Simulation summary

PBEsol+D3(BJ) predicts that a (100)-oriented surface of B3N2P (space group I-4m2) (8.3 Å thick) has an ionization potential of 4.6 eV.

WC predicts that a (11-20) slab of CdInPSe (with a thickness of about 8 Å, orientation given in the ordered crystal's own axes) has an ionization potential of 5.5 eV.